Computed values

unsupported 7-cation-layer (011) slab cleaved from ferroelectric o-Hf0.5Zr0.5O2 (Pca21), polar axis along c, alternating Hf and Zr planes, clean surfaces by r2SCAN+rVV10 (remark: not checked against measurements; it may have no barrier to the lower form; only metastable) → ECoN in cation layer 7 (numbered from the positive face of the polarization) 5.2